transition-state theory with Eckart tunneling on PW6B95-D3(BJ)//ωB97X-D3(BJ) run on the gas-phase reaction HfCp2Cl2 + C6H5OH → Hf(OC6H5)CpCl2 + CpH, second reactant: a molecular model of a phenolic hydroxyl; surface modeled: an oxidised carbon mask, or a resist (remark: not checked against measurements; part of the path wasn't followed, so the barrier may be higher) finished: log10 of the high-pressure-limit rate constant (cm³ molecule⁻¹ s⁻¹) at 100 °C = -26.3, log10 of the high-pressure-limit rate constant (cm³ molecule⁻¹ s⁻¹) at 200 °C = -24.2, log10 of the high-pressure-limit rate constant (cm³ molecule⁻¹ s⁻¹) at 300 °C = -22.8, log10 of the high-pressure-limit rate constant (cm³ molecule⁻¹ s⁻¹) at 400 °C = -21.8
transition-state theory with Eckart tunneling on CCSD(T)//ωB97X-D3(BJ) run on homogeneous gas reaction SiH₂Cl₂ + SiCl₂ → SiHCl₂SiHCl₂ (bond insertion) (remark: the same calculation in ωB97M-V missed its lab check on rates; may be far slower at low pressure) finished: log10 of the high-pressure-limit rate constant (cm³ molecule⁻¹ s⁻¹) at 100 °C = -25.1, log10 of the high-pressure-limit rate constant (cm³ molecule⁻¹ s⁻¹) at 200 °C = -22.9, log10 of the high-pressure-limit rate constant (cm³ molecule⁻¹ s⁻¹) at 300 °C = -21.3, log10 of the high-pressure-limit rate constant (cm³ molecule⁻¹ s⁻¹) at 400 °C = -20.3
transition-state theory with Eckart tunneling on ωB97M-V//ωB97X-D3(BJ) run on homogeneous gas-phase protolytic reaction between Ga(CH₃)₃ and H₂O₂ producing Ga(CH₃)₂(OOH) and CH₄ (remark: this method missed its lab check on rates) finished: log10 of the high-pressure-limit rate constant (cm³ molecule⁻¹ s⁻¹) at 100 °C = -18.7, log10 of the high-pressure-limit rate constant (cm³ molecule⁻¹ s⁻¹) at 200 °C = -17.7, log10 of the high-pressure-limit rate constant (cm³ molecule⁻¹ s⁻¹) at 300 °C = -17.0, log10 of the high-pressure-limit rate constant (cm³ molecule⁻¹ s⁻¹) at 400 °C = -16.4
transition-state theory with Eckart tunneling on ωB97M-V//ωB97X-D3(BJ) run on gas-phase oxygen transfer MoCp2 + N2O → MoOCp2 + N2 (remark: this method missed its lab check on rates; spin-contaminated; needs a change of spin, so may be far slower; overstated, as the saddle lies below the reactants) finished: log₁₀ k_∞ at 100 °C (singlet PES, k_∞ in cm³ molec⁻¹ s⁻¹) = -10.5, log₁₀ k_∞ at 200 °C (singlet PES, k_∞ in cm³ molec⁻¹ s⁻¹) = -11.3, log₁₀ k_∞ at 300 °C (singlet PES, k_∞ in cm³ molec⁻¹ s⁻¹) = -11.8, log₁₀ k_∞ at 400 °C (singlet PES, k_∞ in cm³ molec⁻¹ s⁻¹) = -12.1
transition-state theory with Eckart tunneling on ωB97M-V//ωB97X-D3(BJ) run on the gas-phase abstraction WCl5 + CH3 → WCl4 + CH3Cl (remark: not checked against measurements; strong spin-orbit coupling is left out) finished: log10 of the high-pressure-limit rate constant (cm³ molecule⁻¹ s⁻¹) at 100 °C = -14.1, log10 of the high-pressure-limit rate constant (cm³ molecule⁻¹ s⁻¹) at 200 °C = -13.6, log10 of the high-pressure-limit rate constant (cm³ molecule⁻¹ s⁻¹) at 300 °C = -13.3, log10 of the high-pressure-limit rate constant (cm³ molecule⁻¹ s⁻¹) at 400 °C = -13.1
transition-state theory with Eckart tunneling on PW6B95-D3(BJ)//ωB97X-D3(BJ) run on the gas-phase silylation ZrF4 + SiH4 → Zr(SiH3)F3 + HF (remark: not checked against measurements) finished: log10 of the high-pressure-limit rate constant (cm³ molecule⁻¹ s⁻¹) at 100 °C = -40.5, log10 of the high-pressure-limit rate constant (cm³ molecule⁻¹ s⁻¹) at 200 °C = -34.4, log10 of the high-pressure-limit rate constant (cm³ molecule⁻¹ s⁻¹) at 300 °C = -30.5, log10 of the high-pressure-limit rate constant (cm³ molecule⁻¹ s⁻¹) at 400 °C = -27.6
transition-state theory with Eckart tunneling on ωB97M-V//ωB97X-D3(BJ) run on the gas-phase ligand exchange WCl6 + SiH2I2 → WCl5I + SiH2ClI (remark: not checked against measurements) finished: log10 of the high-pressure-limit rate constant (cm³ molecule⁻¹ s⁻¹) at 100 °C = -34.6, log10 of the high-pressure-limit rate constant (cm³ molecule⁻¹ s⁻¹) at 200 °C = -30.5, log10 of the high-pressure-limit rate constant (cm³ molecule⁻¹ s⁻¹) at 300 °C = -27.8, log10 of the high-pressure-limit rate constant (cm³ molecule⁻¹ s⁻¹) at 400 °C = -25.8
transition-state theory with Eckart tunneling on PW6B95-D3(BJ)//ωB97X-D3(BJ) run on vapor-phase ligand metathesis of AlF₃ with SiH₂I₂ giving AlF₂I and SiH₂FI (remark: not checked against measurements; overstated, as the saddle lies below the reactants) finished: log10 of the high-pressure-limit rate constant (cm³ molecule⁻¹ s⁻¹) at 100 °C = -12.9, log10 of the high-pressure-limit rate constant (cm³ molecule⁻¹ s⁻¹) at 200 °C = -13.3, log10 of the high-pressure-limit rate constant (cm³ molecule⁻¹ s⁻¹) at 300 °C = -13.4, log10 of the high-pressure-limit rate constant (cm³ molecule⁻¹ s⁻¹) at 400 °C = -13.5
transition-state theory with Eckart tunneling on ωB97M-V//ωB97X-D3(BJ) run on gas-phase reaction MoF6 + Si(NH2)4 → Mo(NH2)F5 + SiF(NH2)3, second reactant: a molecular model of an amino group; surface modeled: silicon nitride (remark: not checked against measurements) finished: log10 of the high-pressure-limit rate constant (cm³ molecule⁻¹ s⁻¹) at 100 °C = -17.9, log10 of the high-pressure-limit rate constant (cm³ molecule⁻¹ s⁻¹) at 200 °C = -17.4, log10 of the high-pressure-limit rate constant (cm³ molecule⁻¹ s⁻¹) at 300 °C = -17.1, log10 of the high-pressure-limit rate constant (cm³ molecule⁻¹ s⁻¹) at 400 °C = -16.8
transition-state theory with Eckart tunneling on ωB97M-V//ωB97X-D3(BJ) (ωB97X-V for some structures) run on gas-phase conversion of WOCl₄ to WO(SiH₃)Cl₃ via silylation by SiH₄ with release of HCl (remark: not checked against measurements) finished: log10 of the high-pressure-limit rate constant (cm³ molecule⁻¹ s⁻¹) at 100 °C = -32.0, log10 of the high-pressure-limit rate constant (cm³ molecule⁻¹ s⁻¹) at 200 °C = -28.0, log10 of the high-pressure-limit rate constant (cm³ molecule⁻¹ s⁻¹) at 300 °C = -25.2, log10 of the high-pressure-limit rate constant (cm³ molecule⁻¹ s⁻¹) at 400 °C = -23.3
transition-state theory with Eckart tunneling on r²SCAN-D4//ωB97X-D3(BJ) run on gas-phase reaction Mo(CO)5 + SiH3NHSiH3 → MoH(N(SiH3)2)(CO)5, second reactant: a molecular model of an imide bridge; surface modeled: silicon nitride (remark: not checked against measurements) finished: log10 of the high-pressure-limit rate constant (cm³ molecule⁻¹ s⁻¹) at 100 °C = -26.9, log10 of the high-pressure-limit rate constant (cm³ molecule⁻¹ s⁻¹) at 200 °C = -24.5, log10 of the high-pressure-limit rate constant (cm³ molecule⁻¹ s⁻¹) at 300 °C = -22.9, log10 of the high-pressure-limit rate constant (cm³ molecule⁻¹ s⁻¹) at 400 °C = -21.7
transition-state theory with Eckart tunneling on r²SCAN-D4//ωB97X-D3(BJ) run on the gas-phase reaction Si(OCH3)3(CH2CH2CH3) + HOSiH2OSiH2OH → Si(OCH3)2(CH2CH2CH3)(OSiH2OSiH2OH) + CH3OH, path: proton relay through the neighboring OH; second reactant: a molecular model of a pair of neighbouring silanols; surface modeled: silica (remark: not checked against measurements; the direct proton transfer may be lower) finished: log10 of the high-pressure-limit rate constant (cm³ molecule⁻¹ s⁻¹) at 100 °C = -27.2, log10 of the high-pressure-limit rate constant (cm³ molecule⁻¹ s⁻¹) at 200 °C = -25.5, log10 of the high-pressure-limit rate constant (cm³ molecule⁻¹ s⁻¹) at 300 °C = -24.3, log10 of the high-pressure-limit rate constant (cm³ molecule⁻¹ s⁻¹) at 400 °C = -23.4
transition-state theory with Eckart tunneling on ωB97M-V//ωB97X-D3(BJ) run on the gas-phase reaction Ru(C2H5)Cp(CO) + Si(OH)2(OSiH3)2 → RuH(OSi(OH)(OSiH3)2)(C2H5)Cp(CO), second reactant: a molecular model of a geminal silanol; surface modeled: silica (remark: not checked against measurements) finished: log10 of the high-pressure-limit rate constant (cm³ molecule⁻¹ s⁻¹) at 100 °C = -26.4, log10 of the high-pressure-limit rate constant (cm³ molecule⁻¹ s⁻¹) at 200 °C = -24.5, log10 of the high-pressure-limit rate constant (cm³ molecule⁻¹ s⁻¹) at 300 °C = -23.2, log10 of the high-pressure-limit rate constant (cm³ molecule⁻¹ s⁻¹) at 400 °C = -22.3
transition-state theory with Eckart tunneling on ωB97M-V//ωB97X-D3(BJ) run on gas-phase silylation Mo((CH3)3CN)2(N(CH3)2)2 + Si2H6 → Mo((CH3)3CN)2(N(CH3)2)(SiH3) + SiH3N(CH3)2 (remark: not checked against measurements) finished: log10 of the high-pressure-limit rate constant (cm³ molecule⁻¹ s⁻¹) at 100 °C = -27.7, log10 of the high-pressure-limit rate constant (cm³ molecule⁻¹ s⁻¹) at 200 °C = -25.5, log10 of the high-pressure-limit rate constant (cm³ molecule⁻¹ s⁻¹) at 300 °C = -24.0, log10 of the high-pressure-limit rate constant (cm³ molecule⁻¹ s⁻¹) at 400 °C = -22.9
transition-state theory with Eckart tunneling on r²SCAN-D4//ωB97X-D3(BJ) run on homogeneous gas-phase protolytic reaction between ZrF₄ and CH₃OH producing Zr(CH₃O)F₃ and HF (remark: the same calculation in ωB97M-V missed its lab check on rates; overstated, as the saddle lies below the reactants) finished: log10 of the high-pressure-limit rate constant (cm³ molecule⁻¹ s⁻¹) at 100 °C = -14.0, log10 of the high-pressure-limit rate constant (cm³ molecule⁻¹ s⁻¹) at 200 °C = -13.3, log10 of the high-pressure-limit rate constant (cm³ molecule⁻¹ s⁻¹) at 300 °C = -13.1, log10 of the high-pressure-limit rate constant (cm³ molecule⁻¹ s⁻¹) at 400 °C = -13.1
transition-state theory with Eckart tunneling on PW6B95-D3(BJ)//ωB97X-D3(BJ) run on addition reaction VOCl₃ + N₂H₄ → V(NH₂NH)(OH)Cl₃ in the gas phase (remark: not checked against measurements; may be far slower at low pressure) finished: log10 of the high-pressure-limit rate constant (cm³ molecule⁻¹ s⁻¹) at 100 °C = -26.1, log10 of the high-pressure-limit rate constant (cm³ molecule⁻¹ s⁻¹) at 200 °C = -23.9, log10 of the high-pressure-limit rate constant (cm³ molecule⁻¹ s⁻¹) at 300 °C = -22.4, log10 of the high-pressure-limit rate constant (cm³ molecule⁻¹ s⁻¹) at 400 °C = -21.3
transition-state theory with Eckart tunneling on PBE0-D3(BJ)//ωB97X-D3(BJ) run on gas-phase protolysis Pt(CH3)3Cp + HCOOH → Pt(HCOO)(CH3)2Cp + CH4 (remark: the same calculation in ωB97M-V missed its lab check on rates) finished: log10 of the high-pressure-limit rate constant (cm³ molecule⁻¹ s⁻¹) at 100 °C = -31.4, log10 of the high-pressure-limit rate constant (cm³ molecule⁻¹ s⁻¹) at 200 °C = -28.2, log10 of the high-pressure-limit rate constant (cm³ molecule⁻¹ s⁻¹) at 300 °C = -26.0, log10 of the high-pressure-limit rate constant (cm³ molecule⁻¹ s⁻¹) at 400 °C = -24.4
transition-state theory with Eckart tunneling on PW6B95-D3(BJ)//ωB97X-D3(BJ) run on the gas-phase silylation Cu(acac)2 + Si2H6 → Cu(SiH3)(acac) + SiH3OC(CH3)(CHC(CH3)(O)), acac: acetylacetonate (remark: not checked against measurements) finished: log10 of the high-pressure-limit rate constant (cm³ molecule⁻¹ s⁻¹) at 100 °C = -30.6, log10 of the high-pressure-limit rate constant (cm³ molecule⁻¹ s⁻¹) at 200 °C = -27.2, log10 of the high-pressure-limit rate constant (cm³ molecule⁻¹ s⁻¹) at 300 °C = -24.9, log10 of the high-pressure-limit rate constant (cm³ molecule⁻¹ s⁻¹) at 400 °C = -23.3
transition-state theory with Eckart tunneling on r²SCAN-D4//ωB97X-D3(BJ) run on the gas-phase reaction WF6 + SiH3OH → W(OSiH3)F5 + HF, second reactant: a molecular model of a lone silanol, in its smallest model; surface modeled: silica (remark: not checked against measurements) finished: log10 of the high-pressure-limit rate constant (cm³ molecule⁻¹ s⁻¹) at 100 °C = -21.5, log10 of the high-pressure-limit rate constant (cm³ molecule⁻¹ s⁻¹) at 200 °C = -20.0, log10 of the high-pressure-limit rate constant (cm³ molecule⁻¹ s⁻¹) at 300 °C = -19.1, log10 of the high-pressure-limit rate constant (cm³ molecule⁻¹ s⁻¹) at 400 °C = -18.4
transition-state theory with Eckart tunneling on r²SCAN-D4//ωB97X-D3(BJ) run on gas-phase conversion of SnCl₂ to Sn(SiH₃)Cl via silylation by Si₂H₆ with release of SiH₃Cl (remark: not checked against measurements) finished: log10 of the high-pressure-limit rate constant (cm³ molecule⁻¹ s⁻¹) at 100 °C = -29.9, log10 of the high-pressure-limit rate constant (cm³ molecule⁻¹ s⁻¹) at 200 °C = -26.7, log10 of the high-pressure-limit rate constant (cm³ molecule⁻¹ s⁻¹) at 300 °C = -24.5, log10 of the high-pressure-limit rate constant (cm³ molecule⁻¹ s⁻¹) at 400 °C = -23.0
transition-state theory with Eckart tunneling on ωB97M-V//ωB97X-D3(BJ) run on vapor-phase ligand metathesis of NbBr₅ with SiH₂Cl₂ giving NbBr₄Cl and SiH₂BrCl (remark: not checked against measurements) finished: log10 of the high-pressure-limit rate constant (cm³ molecule⁻¹ s⁻¹) at 100 °C = -25.3, log10 of the high-pressure-limit rate constant (cm³ molecule⁻¹ s⁻¹) at 200 °C = -23.2, log10 of the high-pressure-limit rate constant (cm³ molecule⁻¹ s⁻¹) at 300 °C = -21.8, log10 of the high-pressure-limit rate constant (cm³ molecule⁻¹ s⁻¹) at 400 °C = -20.7
transition-state theory with Eckart tunneling on r²SCAN-D4//ωB97X-D3(BJ) run on homogeneous gas-phase protolytic reaction between SiCl₄ and CH₃OH producing SiCl₃OCH₃ and HCl (remark: the same calculation in ωB97M-V missed its lab check on rates) finished: log10 of the high-pressure-limit rate constant (cm³ molecule⁻¹ s⁻¹) at 100 °C = -22.5, log10 of the high-pressure-limit rate constant (cm³ molecule⁻¹ s⁻¹) at 200 °C = -20.7, log10 of the high-pressure-limit rate constant (cm³ molecule⁻¹ s⁻¹) at 300 °C = -19.5, log10 of the high-pressure-limit rate constant (cm³ molecule⁻¹ s⁻¹) at 400 °C = -18.6
transition-state theory with Eckart tunneling on r²SCAN-D4//ωB97X-D3(BJ) run on vapor-phase abstraction reaction of CrO₂Cl₂ with hydrogen atoms producing CrO₂Cl and HCl (remark: not checked against measurements) finished: log10 of the high-pressure-limit rate constant (cm³ molecule⁻¹ s⁻¹) at 100 °C = -9.6, log10 of the high-pressure-limit rate constant (cm³ molecule⁻¹ s⁻¹) at 200 °C = -9.6, log10 of the high-pressure-limit rate constant (cm³ molecule⁻¹ s⁻¹) at 300 °C = -9.7, log10 of the high-pressure-limit rate constant (cm³ molecule⁻¹ s⁻¹) at 400 °C = -9.7
transition-state theory with Eckart tunneling on CCSD(T)//ωB97X-D3(BJ) run on oxidative addition reaction Co(CH₂CHCH₂)(CO)₂ + H₂O → CoH(CH₂CHCH₂)(OH)(CO)₂ in the gas phase (remark: the same calculation in ωB97M-V missed its lab check on rates; a large T1 diagnostic; may be far slower at low pressure; its basis overbinds saddles with such heavy atoms, so the barrier is probably too low) finished: log10 of the high-pressure-limit rate constant (cm³ molecule⁻¹ s⁻¹) at 100 °C = -32.3, log10 of the high-pressure-limit rate constant (cm³ molecule⁻¹ s⁻¹) at 200 °C = -28.3, log10 of the high-pressure-limit rate constant (cm³ molecule⁻¹ s⁻¹) at 300 °C = -25.7, log10 of the high-pressure-limit rate constant (cm³ molecule⁻¹ s⁻¹) at 400 °C = -23.8
transition-state theory with Eckart tunneling on r²SCAN-D4//ωB97X-D3(BJ) run on the gas-phase abstraction Al(CH3)2Cl + Cl → Al(CH2)(CH3)Cl + HCl (remark: in ωB97M-V at 300 °C it's limited by collisions, so only an upper bound; overstated, as the saddle lies below the reactants; the pair may be trapped as a complex) finished: log10 of the high-pressure-limit rate constant (cm³ molecule⁻¹ s⁻¹) at 100 °C = -9.4, log10 of the high-pressure-limit rate constant (cm³ molecule⁻¹ s⁻¹) at 200 °C = -9.3, log10 of the high-pressure-limit rate constant (cm³ molecule⁻¹ s⁻¹) at 300 °C = -9.3, log10 of the high-pressure-limit rate constant (cm³ molecule⁻¹ s⁻¹) at 400 °C = -9.2
transition-state theory with Eckart tunneling on PBE0-D3(BJ)//ωB97X-D3(BJ) run on the gas-phase reaction MoF6 + Si(OH)(NH2)3 → Mo(OSi(NH2)3)F5 + HF, second reactant: a molecular model of a silanol on nitride; surface modeled: silicon nitride (remark: not checked against measurements) finished: log10 of the high-pressure-limit rate constant (cm³ molecule⁻¹ s⁻¹) at 100 °C = -20.6, log10 of the high-pressure-limit rate constant (cm³ molecule⁻¹ s⁻¹) at 200 °C = -19.5, log10 of the high-pressure-limit rate constant (cm³ molecule⁻¹ s⁻¹) at 300 °C = -18.8, log10 of the high-pressure-limit rate constant (cm³ molecule⁻¹ s⁻¹) at 400 °C = -18.3
transition-state theory with Eckart tunneling on PW6B95-D3(BJ)//ωB97X-D3(BJ) run on homogeneous gas reaction Zn(CH₃)₂ + SiF₂ → Zn(SiF₂CH₃)(CH₃) (bond insertion) (remark: the same calculation in ωB97M-V missed its lab check on rates; may be far slower at low pressure) finished: log10 of the high-pressure-limit rate constant (cm³ molecule⁻¹ s⁻¹) at 100 °C = -13.9, log10 of the high-pressure-limit rate constant (cm³ molecule⁻¹ s⁻¹) at 200 °C = -13.9, log10 of the high-pressure-limit rate constant (cm³ molecule⁻¹ s⁻¹) at 300 °C = -13.9, log10 of the high-pressure-limit rate constant (cm³ molecule⁻¹ s⁻¹) at 400 °C = -13.9
transition-state theory with Eckart tunneling on r²SCAN-D4//ωB97X-D3(BJ) run on protolytic ligand substitution of WCl₅(g) with (CH₃)₂NNH₂(g) that produces W(CH₃N(CH₃)NH)Cl₄(g) and releases HCl(g) (remark: the same calculation in ωB97M-V missed its lab check on rates; overstated, as the saddle lies below the reactants; strong spin-orbit coupling is left out) finished: log10 of the high-pressure-limit rate constant (cm³ molecule⁻¹ s⁻¹) at 100 °C = -10.5, log10 of the high-pressure-limit rate constant (cm³ molecule⁻¹ s⁻¹) at 200 °C = -11.5, log10 of the high-pressure-limit rate constant (cm³ molecule⁻¹ s⁻¹) at 300 °C = -12.2, log10 of the high-pressure-limit rate constant (cm³ molecule⁻¹ s⁻¹) at 400 °C = -12.6
transition-state theory with Eckart tunneling on CCSD(T)//ωB97X-D3(BJ) run on homogeneous gas-phase protolytic reaction between SiF₄ and HCOOH producing SiF₃OCHO and HF (remark: the same calculation in ωB97M-V missed its lab check on rates) finished: log10 of the high-pressure-limit rate constant (cm³ molecule⁻¹ s⁻¹) at 100 °C = -22.9, log10 of the high-pressure-limit rate constant (cm³ molecule⁻¹ s⁻¹) at 200 °C = -21.1, log10 of the high-pressure-limit rate constant (cm³ molecule⁻¹ s⁻¹) at 300 °C = -19.9, log10 of the high-pressure-limit rate constant (cm³ molecule⁻¹ s⁻¹) at 400 °C = -19.0
transition-state theory with Eckart tunneling on r²SCAN-D4//ωB97X-D3(BJ) run on gas-phase reaction HfI4 + Si(NH2)4 → Hf(NH2)I3 + SiI(NH2)3, second reactant: a molecular model of an amino group; surface modeled: silicon nitride (remark: not checked against measurements; the pair has a much lower bound form, so the molecule may stay on the site instead; another of the model's groups binds in the highest saddle, which may lie too low; overstated, as the saddle lies below the reactants; the pair may be trapped as a complex) finished: log10 of the high-pressure-limit rate constant (cm³ molecule⁻¹ s⁻¹) at 100 °C = -11.2, log10 of the high-pressure-limit rate constant (cm³ molecule⁻¹ s⁻¹) at 200 °C = -11.3, log10 of the high-pressure-limit rate constant (cm³ molecule⁻¹ s⁻¹) at 300 °C = -12.1, log10 of the high-pressure-limit rate constant (cm³ molecule⁻¹ s⁻¹) at 400 °C = -12.7
transition-state theory with Eckart tunneling on ωB97M-V//ωB97X-D3(BJ) run on the gas-phase ligand exchange SiHCl3 + SiH(CH3)3 → SiH2Cl2 + SiCl(CH3)3 (remark: not checked against measurements) finished: log10 of the high-pressure-limit rate constant (cm³ molecule⁻¹ s⁻¹) at 100 °C = -36.6, log10 of the high-pressure-limit rate constant (cm³ molecule⁻¹ s⁻¹) at 200 °C = -31.9, log10 of the high-pressure-limit rate constant (cm³ molecule⁻¹ s⁻¹) at 300 °C = -28.9, log10 of the high-pressure-limit rate constant (cm³ molecule⁻¹ s⁻¹) at 400 °C = -26.8
transition-state theory with Eckart tunneling on PW6B95-D3(BJ)//ωB97X-D3(BJ) run on oxygen atom transfer between MoOCl₃ and CO to give MoCl₃ and CO₂ in the gas phase (remark: the same calculation in ωB97M-V missed its lab check on rates; needs a change of spin, so may be far slower) finished: decadic logarithm of the limiting high-pressure rate coefficient k_∞ (cm³ molecule⁻¹ s⁻¹) for reaction on the doublet surface at 100 °C = -32.2, decadic logarithm of the limiting high-pressure rate coefficient k_∞ (cm³ molecule⁻¹ s⁻¹) for reaction on the doublet surface at 200 °C = -28.4, decadic logarithm of the limiting high-pressure rate coefficient k_∞ (cm³ molecule⁻¹ s⁻¹) for reaction on the doublet surface at 300 °C = -25.9, decadic logarithm of the limiting high-pressure rate coefficient k_∞ (cm³ molecule⁻¹ s⁻¹) for reaction on the doublet surface at 400 °C = -24.2